crystal; space group; case; theory; remark; result; lab value
HfCuNS; R-3m; -; DFT (PBEsol); -; calculated band gap 0.86 eV; -
MoNb₂O₈; Cmm2; -; SCAN; -; directional harmonic mean hole mass ⟨1/mh*⟩⁻¹ 2.242 m0; -
HfPdAu6; C2; -; HSE06 hybrid DFT; doubtful: it includes the strain energy of another functional's geometry; heat of formation -0.28 eV atom⁻¹; -
YCu2Sn2; P4/nmm; +2% biaxial strain in the (001) plane; HSE12s; -; calculated band gap 0.00 eV; -
MgPb₂S₃; Amm2; -; DFT (PBEsol); -; heat of formation -0.73 eV atom⁻¹; -
MnScCsBr₆; P312; -; DFT-LDA; doubtful: it includes the strain energy of another functional's geometry; heat of formation -1.62 eV atom⁻¹; -
PtPdMnO₆; P312; -; PBEsol+DMFT; -; "largest paramagnetic-state d-shell local moment at long times 2.977 Bohr magnetons; largest instantaneous d-shell magnetic moment 3.165 Bohr magnetons"; -
Sn₂Pb₃MgS₆; P3m1; -1.5% biaxial strain in the (0001) plane, other dimensions held; PBE0; doubtful; calculated band gap 0.62 eV; -
C₂H₁₂Tl₂N₂; P2₁/c; -; HSE06+D3(BJ); -; calculated direct band gap 4.655 eV; -
Fe2Co2Al7; C2/m; -; MACE-MPA-0 (machine-learned potential); -; K0 134 GPa; -
B2 PuS; -; -; DFT-LDA; without LO-TO splitting; top zone-centre optical mode 196 1/cm; -
SbCuTe2; P21/m; -; PET-OMat-S (machine-learned potential); -; "Hill-averaged shear modulus GH 9.73 GPa; VRH Young's modulus 25.82 GPa; Poisson's ratio (Voigt–Reuss–Hill average) 0.327; longitudinal acoustic velocity (polycrystalline average) 2.517 km s⁻¹; vt (polycrystal) 1.276 km s⁻¹; elastic-constant Debye temperature TD 136.1 K"; SbCuTe2 (phase not stated): Debye temperature 175 K
CuK₂Rb₃AsP; R-3m; R-3m order with 0% unlike pairs; PET-MAD-S 1.6 (machine-learned potential); -; atomic volume 31.6 A^3/atom; -
Bi₂Ba₂Se₇; Imma; -; DFT (PBEsol); -; atomic volume 31.5 A^3/atom; -
PtNi₃La₄O₁₀; P-1; -3% biaxial strain in the (001) plane; HSE06 hybrid DFT; -; magnetic moment 0.22 μ_B/atom; -
ε-Bi₂O₃; Pccn; +1% uniaxial strain along [100]; r2SCAN meta-GGA; -; optical transition energy (median) 6.364 eV; -
Mg2GaN; R-3m; -; DFT (PBEsol); -; K0 66 GPa; -
In₂CaTe₄; I422; -4.5% biaxial strain in the (001) plane, other dimensions held; PET-OMAD-S (machine-learned potential); -; "energy relative to the unstrained structure 28.42 meV/atom; direction-averaged in-plane stress σip (positive for tension) -3.515 GPa"; -
Co₃Hf₂Y; P4/mmm; -; EV93; -; spin polarization around the Fermi energy 33.96 %; -
Fe₂HfO; Cmmm; spins parallel; DFT (PBEsol); -; atomic volume 12.5 A^3/atom; -
Li₂IrHg; I4/mmm; -; LAK; -; density of states within about 0.2 eV of the Fermi energy 0.350 states/eV per atom; -
Cu₆RhNi; P4/mmm; -; DFT (PBEsol); -; heat of formation 0.04 eV atom⁻¹; -
Ba2CoPtN; P4/mmm; at 2 GPa; HISS; -; calculated band gap 0.00 eV; -
Sn₂RbAgO₃; R-3m; -; MACE-MPA-0 (machine-learned potential); -; heat of formation -1.09 eV atom⁻¹; -